Relaxed structures from a DFT study of interstitial N at the Si core of the Lomer edge dislocation in SiC (F-43m)

They can include metastable forms and reference structures, such as a clean host or a free molecule. Learned potentials proposed many of the starting structures, and made any amorphous part.

The defect in the dipole's cell (C280NSi280, charge +3), relaxed in r2SCAN:
561
Lattice="15.3561 -15.482 -1.5404 15.3562 15.482 1.5401 0 0 12.3218" pbc="T T T"
Si 15.291 -13.825 -0.001
C 13.906 -12.651 -0.001
C 16.95 -12.724 -0.001
Si 15.738 -9.393 0.001
Si 18.814 -9.437 0.003
Si 12.733 -9.318 0
Si 9.728 -9.207 -0.001
C 20.427 -8.353 0
C 14.271 -8.258 0
C 17.309 -8.302 0.001
C 8.189 -8.189 -0.001
C 11.268 -8.202 -0.001
Si 6.651 -5.155 0.002
Si 9.728 -5.168 0
Si 12.739 -5.07 0.003
Si 15.742 -4.994 0.001
Si 18.829 -4.95 0
Si 21.971 -4.877 0
Si 25.12 -4.877 0
C 8.203 -4.152 0.005
C 5.183 -4.048 -0.001
C 11.185 -4.04 0.007
C 14.171 -3.91 0.002
C 17.224 -3.866 0
C 20.347 -3.795 -0.001
C 26.744 -3.796 -0.001
C 23.545 -3.697 -0.001
Si 7.02 -1.031 -0.008
Si 9.345 -1.028 -0.015
Si 4.112 -0.71 0.008
Si 12.277 -0.718 0.008
Si 1.087 -0.597 0.001
Si 15.295 -0.598 0
Si 18.38 -0.521 -0.001
Si 28.712 -0.521 -0.001
Si 21.562 -0.366 -0.001
Si 25.53 -0.366 -0.001
C 10.574 0.31 0.04
C 15.057 -14.909 1.54
Si 14.065 -11.564 1.54
Si 17.108 -11.631 1.54
C 18.753 -10.559 1.54
C 15.658 -10.486 1.54
C 12.674 -10.37 1.54
Si 8.188 -7.185 1.54
Si 11.272 -7.189 1.54
Si 14.286 -7.194 1.54
Si 17.325 -7.192 1.541
Si 20.434 -7.196 1.543
Si 23.545 -7.197 1.545
C 6.648 -6.164 1.539
C 9.734 -6.17 1.54
C 12.774 -6.111 1.54
C 15.789 -6.082 1.541
C 18.87 -6.077 1.54
C 21.99 -6.038 1.54
Si 8.176 -3.178 1.537
Si 5.249 -3.018 1.539
Si 11.135 -3.027 1.541
Si 14.059 -2.84 1.545
Si 17.112 -2.767 1.541
Si 20.267 -2.669 1.54
Si 26.824 -2.669 1.54
Si 23.546 -2.537 1.54
N 9.6 -2.058 1.535
C 6.79 -2.036 1.533
C 3.922 -1.768 1.547
C 15.471 -1.678 1.542
C 18.569 -1.617 1.54
C 28.518 -1.617 1.54
C 21.779 -1.483 1.54
C 25.311 -1.484 1.54
Si 6.175 1.434 1.541
Si 10.204 1.432 1.542
Si 3.008 1.588 1.541
Si 13.373 1.586 1.542
Si 16.445 1.657 1.54
Si 19.453 1.757 1.539
Si 27.638 1.756 1.539
Si 22.259 2.086 1.539
Si 24.832 2.086 1.539
C 8.189 2.419 1.537
C 4.753 2.657 1.541
C 11.625 2.651 1.542
C 14.784 2.756 1.54
C 17.829 2.832 1.54
C 20.707 3.051 1.539
C 26.384 3.051 1.539
C 23.546 3.324 1.539
Si 12.919 6.043 1.544
Si 15.996 6.089 1.541
Si 19.002 6.167 1.54
Si 22.006 6.276 1.54
C 8.189 7.109 1.541
C 11.306 7.127 1.54
C 14.424 7.177 1.541
C 17.462 7.223 1.54
C 20.468 7.283 1.54
Si 18.995 10.412 1.54
Si 12.905 10.531 1.54
Si 15.993 10.488 1.54
C 14.509 11.616 1.54
C 17.562 11.572 1.541
C 12.435 -1.77 1.551
Si 6.61 5.975 1.566
Si 9.767 5.973 1.564
Si 15.299 -13.823 3.08
C 13.91 -12.651 3.08
C 16.959 -12.724 3.079
Si 15.741 -9.394 3.08
Si 18.82 -9.438 3.079
Si 12.734 -9.318 3.08
Si 9.728 -9.207 3.08
C 20.43 -8.354 3.079
C 14.272 -8.259 3.079
C 17.311 -8.304 3.079
C 8.189 -8.189 3.08
C 11.268 -8.202 3.08
Si 6.652 -5.154 3.077
Si 9.727 -5.167 3.079
Si 12.737 -5.069 3.077
Si 15.74 -4.994 3.081
Si 18.828 -4.949 3.08
Si 21.97 -4.876 3.08
Si 25.121 -4.877 3.08
C 8.203 -4.15 3.072
C 5.184 -4.048 3.079
C 11.183 -4.04 3.073
C 14.168 -3.91 3.083
C 17.222 -3.865 3.081
C 20.345 -3.794 3.08
C 26.745 -3.795 3.08
C 23.545 -3.696 3.08
Si 7.029 -1.039 3.08
Si 9.329 -1.031 3.092
Si 4.154 -0.685 3.083
Si 12.226 -0.686 3.091
Si 1.105 -0.591 3.081
Si 15.275 -0.591 3.083
Si 18.372 -0.52 3.08
Si 28.72 -0.52 3.08
Si 21.559 -0.365 3.08
Si 25.532 -0.366 3.08
C 5.9 0.381 3.078
C 10.486 0.356 3.065
C 2.788 0.512 3.081
C 13.592 0.509 3.081
C 16.678 0.572 3.08
C 19.771 0.671 3.08
C 27.32 0.671 3.08
C 22.728 1.069 3.08
C 24.362 1.069 3.08
Si 8.19 3.594 3.108
Si 4.89 3.767 3.084
Si 11.486 3.765 3.084
Si 14.626 3.851 3.081
Si 17.67 3.919 3.08
Si 20.615 4.101 3.08
Si 26.476 4.101 3.08
Si 23.545 4.287 3.08
C 6.594 4.783 3.082
C 9.785 4.783 3.082
C 12.98 4.919 3.08
C 16.076 4.995 3.08
C 19.061 5.113 3.08
C 22.017 5.274 3.08
C 25.074 5.273 3.08
Si 11.3 8.284 3.084
Si 14.41 8.289 3.081
Si 17.448 8.289 3.08
Si 20.463 8.3 3.08
C 9.744 9.443 3.08
C 12.864 9.403 3.08
C 15.944 9.398 3.081
C 18.959 9.371 3.08
Si 17.673 12.647 3.083
Si 14.621 12.716 3.081
C 16.255 13.804 3.082
C 15.055 -14.909 4.62
Si 14.064 -11.563 4.62
Si 17.108 -11.631 4.619
C 18.752 -10.559 4.618
C 15.657 -10.486 4.619
C 12.673 -10.37 4.62
Si 8.189 -7.181 4.62
Si 11.271 -7.185 4.62
Si 14.284 -7.192 4.618
Si 17.324 -7.192 4.618
Si 20.434 -7.196 4.615
Si 23.545 -7.197 4.615
C 6.65 -6.16 4.617
C 9.734 -6.166 4.619
C 12.772 -6.108 4.617
C 15.789 -6.083 4.619
C 18.869 -6.078 4.619
C 21.99 -6.038 4.619
Si 8.187 -3.167 4.625
Si 5.248 -3.013 4.622
Si 11.135 -3.014 4.626
Si 14.06 -2.829 4.623
Si 17.113 -2.764 4.621
Si 20.267 -2.668 4.62
Si 26.825 -2.668 4.62
Si 23.546 -2.536 4.62
C 6.774 -2.036 4.619
C 9.611 -2.042 4.605
C 3.924 -1.76 4.62
C 12.457 -1.762 4.622
C 15.478 -1.676 4.62
C 18.571 -1.616 4.62
C 28.521 -1.616 4.62
C 21.779 -1.483 4.62
C 25.312 -1.483 4.62
Si 6.218 1.439 4.622
Si 10.152 1.433 4.623
Si 3.028 1.595 4.621
Si 13.351 1.593 4.621
Si 16.436 1.659 4.621
Si 19.45 1.757 4.62
Si 27.642 1.757 4.62
Si 22.258 2.086 4.62
Si 24.833 2.086 4.62
C 8.192 2.4 4.619
C 11.601 2.647 4.615
C 4.773 2.656 4.619
C 14.774 2.755 4.62
C 17.825 2.831 4.62
C 20.706 3.051 4.62
C 26.385 3.051 4.62
C 23.545 3.324 4.62
Si 6.617 5.958 4.62
Si 9.761 5.958 4.621
Si 12.914 6.042 4.62
Si 15.994 6.087 4.62
Si 19.001 6.166 4.62
Si 22.006 6.276 4.62
C 8.189 7.109 4.62
C 11.303 7.127 4.62
C 14.422 7.176 4.62
C 17.461 7.222 4.62
C 20.468 7.283 4.62
Si 18.997 10.412 4.62
Si 12.907 10.532 4.621
Si 15.994 10.489 4.621
C 14.511 11.617 4.621
C 17.564 11.572 4.622
Si 8.188 3.592 6.134
Si 15.29 -13.825 6.16
C 13.904 -12.65 6.16
C 16.948 -12.724 6.16
Si 15.737 -9.392 6.158
Si 18.813 -9.437 6.155
Si 12.732 -9.316 6.159
Si 9.728 -9.205 6.16
C 20.426 -8.353 6.159
C 14.27 -8.257 6.158
C 17.309 -8.302 6.158
C 8.189 -8.186 6.16
C 11.267 -8.199 6.16
Si 6.651 -5.155 6.161
Si 9.727 -5.157 6.161
Si 12.74 -5.071 6.16
Si 15.743 -4.994 6.159
Si 18.83 -4.95 6.16
Si 21.971 -4.877 6.159
Si 25.121 -4.877 6.159
C 8.191 -4.161 6.161
C 11.198 -4.051 6.159
C 5.182 -4.049 6.16
C 14.175 -3.912 6.158
C 17.225 -3.866 6.159
C 20.347 -3.795 6.16
C 26.744 -3.796 6.16
C 23.546 -3.697 6.16
Si 7.036 -1.03 6.163
Si 9.34 -1.031 6.162
Si 4.153 -0.684 6.158
Si 12.227 -0.687 6.161
Si 1.103 -0.591 6.16
Si 15.277 -0.592 6.161
Si 18.374 -0.52 6.16
Si 28.719 -0.52 6.16
Si 21.56 -0.365 6.16
Si 25.532 -0.366 6.16
C 5.888 0.38 6.158
C 10.492 0.375 6.158
C 2.784 0.511 6.159
C 13.595 0.509 6.159
C 16.68 0.573 6.16
C 19.772 0.672 6.16
C 27.319 0.671 6.16
C 22.729 1.069 6.16
C 24.362 1.069 6.16
Si 4.889 3.767 6.155
Si 11.485 3.761 6.155
Si 14.626 3.85 6.159
Si 17.671 3.919 6.16
Si 20.615 4.102 6.16
Si 26.475 4.101 6.16
Si 23.545 4.288 6.16
C 6.592 4.783 6.157
C 9.785 4.78 6.158
C 12.979 4.917 6.159
C 16.076 4.994 6.16
C 19.061 5.113 6.16
C 22.017 5.274 6.16
C 25.074 5.274 6.16
Si 11.3 8.283 6.157
Si 14.409 8.288 6.159
Si 17.449 8.289 6.159
Si 20.465 8.302 6.158
C 9.744 9.443 6.16
C 12.864 9.402 6.161
C 15.944 9.397 6.16
C 18.959 9.371 6.159
Si 14.623 12.718 6.16
Si 17.678 12.654 6.161
C 16.258 13.807 6.16
C 15.04 -14.912 7.7
Si 14.057 -11.563 7.7
Si 17.089 -11.631 7.699
C 18.739 -10.552 7.698
C 15.648 -10.481 7.699
C 12.669 -10.367 7.7
Si 8.189 -7.179 7.7
Si 11.272 -7.183 7.7
Si 14.286 -7.193 7.7
Si 17.325 -7.192 7.699
Si 20.435 -7.198 7.699
Si 23.545 -7.196 7.697
C 6.645 -6.165 7.7
C 9.735 -6.166 7.701
C 12.777 -6.112 7.7
C 15.791 -6.084 7.699
C 18.871 -6.079 7.7
C 21.991 -6.04 7.7
Si 8.188 -3.165 7.703
Si 5.247 -3.013 7.701
Si 11.134 -3.016 7.7
Si 14.069 -2.836 7.696
Si 17.118 -2.766 7.699
Si 20.27 -2.669 7.7
Si 26.823 -2.669 7.7
Si 23.546 -2.537 7.7
C 6.771 -2.033 7.706
C 9.61 -2.038 7.705
C 3.91 -1.77 7.692
C 12.472 -1.776 7.691
C 15.486 -1.68 7.698
C 18.576 -1.617 7.7
C 28.516 -1.617 7.7
C 21.781 -1.483 7.7
C 25.311 -1.484 7.7
Si 6.168 1.431 7.696
Si 10.213 1.424 7.7
Si 3.005 1.587 7.698
Si 13.375 1.585 7.699
Si 16.446 1.657 7.701
Si 19.454 1.757 7.701
Si 27.638 1.756 7.7
Si 22.259 2.086 7.701
Si 24.832 2.086 7.701
C 8.181 2.419 7.702
C 4.748 2.657 7.697
C 11.628 2.652 7.699
C 14.786 2.756 7.701
C 17.83 2.832 7.7
C 20.708 3.052 7.701
C 26.383 3.051 7.7
C 23.546 3.324 7.701
Si 6.608 5.975 7.673
Si 9.766 5.969 7.677
Si 12.917 6.04 7.697
Si 15.996 6.088 7.699
Si 19.003 6.168 7.699
Si 22.006 6.278 7.7
C 8.188 7.108 7.699
C 11.305 7.125 7.701
C 14.422 7.175 7.7
C 17.462 7.223 7.699
C 20.468 7.285 7.699
Si 18.996 10.413 7.7
Si 12.906 10.531 7.7
Si 15.993 10.488 7.699
C 14.51 11.616 7.7
C 17.561 11.571 7.698
Si 8.173 3.756 9.014
Si 15.268 -13.825 9.24
C 16.903 -12.722 9.24
C 13.889 -12.65 9.24
Si 15.736 -9.392 9.241
Si 18.813 -9.437 9.24
Si 12.732 -9.316 9.241
Si 9.728 -9.205 9.241
C 20.431 -8.358 9.241
C 14.27 -8.256 9.242
C 17.309 -8.302 9.241
C 8.19 -8.186 9.241
C 11.268 -8.199 9.241
Si 6.65 -5.156 9.24
Si 9.728 -5.158 9.24
Si 12.742 -5.071 9.24
Si 15.744 -4.995 9.239
Si 18.831 -4.951 9.24
Si 21.972 -4.877 9.24
Si 25.12 -4.877 9.24
C 8.191 -4.164 9.242
C 11.2 -4.051 9.242
C 5.18 -4.049 9.241
C 14.177 -3.912 9.239
C 17.228 -3.867 9.24
C 20.348 -3.796 9.24
C 26.743 -3.796 9.24
C 23.546 -3.697 9.24
Si 7.026 -1.023 9.243
Si 9.355 -1.028 9.246
Si 4.109 -0.71 9.227
Si 12.277 -0.717 9.224
Si 1.085 -0.596 9.238
Si 15.298 -0.598 9.238
Si 18.382 -0.522 9.24
Si 28.711 -0.521 9.24
Si 21.562 -0.366 9.24
Si 25.53 -0.366 9.24
C 5.814 0.347 9.222
C 10.581 0.329 9.221
C 2.753 0.503 9.239
C 13.629 0.499 9.239
C 16.697 0.57 9.24
C 19.779 0.67 9.24
C 27.312 0.67 9.24
C 22.73 1.069 9.24
C 24.362 1.069 9.24
Si 11.525 3.745 9.235
Si 4.842 3.754 9.231
Si 14.642 3.848 9.24
Si 17.678 3.92 9.241
Si 20.618 4.103 9.241
Si 26.473 4.102 9.241
Si 23.545 4.289 9.241
C 6.577 4.787 9.242
C 9.785 4.774 9.247
C 12.987 4.922 9.241
C 16.083 4.998 9.24
C 19.065 5.116 9.24
C 22.018 5.276 9.24
C 25.073 5.276 9.24
Si 11.298 8.282 9.24
Si 14.409 8.288 9.24
Si 17.448 8.289 9.24
Si 20.463 8.301 9.24
C 9.743 9.441 9.24
C 12.862 9.401 9.241
C 15.943 9.397 9.24
C 18.958 9.371 9.24
Si 17.669 12.648 9.236
Si 14.619 12.716 9.239
C 16.25 13.803 9.238
C 15.042 -14.912 10.781
Si 14.057 -11.563 10.781
Si 17.09 -11.632 10.782
C 18.74 -10.552 10.783
C 15.649 -10.482 10.782
C 12.67 -10.368 10.781
Si 8.189 -7.181 10.781
Si 11.272 -7.185 10.781
Si 14.285 -7.192 10.783
Si 17.325 -7.192 10.782
Si 20.435 -7.198 10.781
Si 23.545 -7.196 10.784
C 6.649 -6.161 10.784
C 9.735 -6.167 10.782
C 12.773 -6.108 10.784
C 15.79 -6.082 10.782
C 18.871 -6.079 10.781
C 21.991 -6.04 10.781
Si 8.188 -3.168 10.776
Si 5.244 -3.014 10.779
Si 11.142 -3.016 10.776
Si 14.073 -2.838 10.779
Si 17.121 -2.767 10.78
Si 20.271 -2.669 10.781
Si 26.822 -2.669 10.781
Si 23.546 -2.537 10.781
C 6.775 -2.033 10.781
C 9.613 -2.041 10.797
C 3.909 -1.769 10.78
C 12.477 -1.775 10.781
C 15.491 -1.681 10.781
C 18.578 -1.618 10.781
C 28.514 -1.618 10.781
C 21.782 -1.484 10.781
C 25.31 -1.484 10.781
Si 10.528 1.308 10.787
Si 5.868 1.35 10.775
Si 2.935 1.587 10.78
Si 13.446 1.581 10.78
Si 16.468 1.656 10.781
Si 19.461 1.757 10.781
Si 27.63 1.757 10.781
C 8.815 2.081 10.803
Si 22.26 2.086 10.781
Si 24.831 2.086 10.781
C 7.582 2.215 10.761
C 11.753 2.646 10.788
C 4.617 2.66 10.781
C 14.83 2.758 10.782
C 17.845 2.833 10.781
C 20.712 3.053 10.781
C 26.379 3.052 10.781
C 23.545 3.325 10.781
Si 6.62 5.974 10.78
Si 9.752 5.969 10.781
Si 12.917 6.042 10.781
Si 15.996 6.089 10.781
Si 19.003 6.168 10.781
Si 22.006 6.278 10.781
C 8.188 7.11 10.781
C 11.3 7.12 10.781
C 14.423 7.176 10.781
C 17.462 7.223 10.781
C 20.468 7.285 10.782
Si 18.995 10.412 10.78
Si 12.905 10.531 10.78
Si 15.992 10.488 10.78
C 14.508 11.615 10.78
C 17.559 11.571 10.779
C 5.829 0.351 12.336
C 2.758 0.504 12.323
C 13.626 0.498 12.325
C 16.694 0.57 12.322
C 19.778 0.67 12.321
C 27.313 0.67 12.321
C 22.729 1.069 12.321
C 24.362 1.069 12.321
Si 11.527 3.75 12.33
Si 4.844 3.753 12.329
Si 14.642 3.849 12.323
Si 17.677 3.92 12.321
Si 20.618 4.102 12.321
Si 26.473 4.101 12.321
Si 23.545 4.288 12.321
C 6.582 4.784 12.318
C 9.789 4.778 12.317
C 12.989 4.924 12.323
C 16.083 4.998 12.323
C 19.064 5.115 12.322
C 22.018 5.275 12.321
C 25.073 5.275 12.321
Si 11.298 8.283 12.321
Si 14.409 8.289 12.322
Si 17.448 8.289 12.322
Si 20.464 8.302 12.323
C 9.743 9.442 12.321
C 12.862 9.401 12.321
C 15.943 9.398 12.321
C 18.958 9.371 12.321
Si 17.667 12.647 12.32
Si 14.617 12.715 12.321
C 16.247 13.802 12.321
Si 8.183 3.757 12.546
